First-principles data

Compound	Space group	System	Functional	Result	experimental value
KCuGaBO4	I-4	-	r2SCAN+D4	E_f -1.77 eV/atom	-
NOClF4	I4cm	at 4.5 GPa	DSH	calculated Eg^dir 6.553 eV	-
ordered In0.5Ga0.5Pd	Cmcm	-	LDA (VWN)	mean density of states in a window of roughly ±0.2 eV centred on EF 0.361 states/eV per atom	-
Cs2SrMnBr6	Fm-3m	-	MACE-MPA-0 (machine-learned potential)	arithmetic mean of the Voigt and Reuss shear moduli 9.88 GPa; modulus of elasticity (Hill average) 25.80 GPa; elastic stiffness coefficient c11 35.58 GPa; elastic stiffness coefficient c12 15.48 GPa; elastic stiffness coefficient c44 9.76 GPa; Poisson's ratio νH in the Hill approximation 0.306	-
BaLaO2Cl	P4mm	-	DFT (PBEsol)	bulk elastic modulus 42 GPa	-
TeSeO6	R32	2 + 2 superlattice	DFT (r2SCAN)	lattice thermal conductivity at 300 K, averaged over x, y and z 33.33 W m⁻¹ K⁻¹; lattice thermal conductivity κ⊥ (normal to c) at 300 K 28.70 W m⁻¹ K⁻¹; c-axis phonon thermal conductivity κph at T = 300 K 42.60 W m⁻¹ K⁻¹; average κL at 300 K (isotopically pure) 34.19 W m⁻¹ K⁻¹	-
Cs4Ag2CuAuTe4	Imm2	-	DFT (PBEsol)	bulk elastic modulus 29 GPa	-
AsFCl2	Cm	at 6 GPa	rVV10	calculated band-gap energy 2.65 eV	-
half-Heusler HfPtGe	-	-	TASK	calculated band-gap energy 1.43 eV	-
HfCu4Al	F-43m	-	DFT (PBEsol)	mean atomic volume 13.4 Å3/atom	-
Ag	Fm-3m	[110] axis strained by +2%, remaining dimensions unchanged	TPSS	mean density of states in a window of roughly ±0.2 eV centred on EF 0.271 states/eV per atom; average Fermi velocity 14.02 10⁵ m/s; direction-averaged Drude plasma frequency 9.033 eV; direction-averaged ρλ 8.633 10⁻¹⁶ Ω m²	unstrained Ag (Fm-3m): plasma energy = 9 eV (approximate, Drude plasma energy)
ZrMoGe2Sb2	P4mm	-	optB86b-vdW	mean density of states in a window of roughly ±0.2 eV centred on EF 0.429 states/eV per atom	-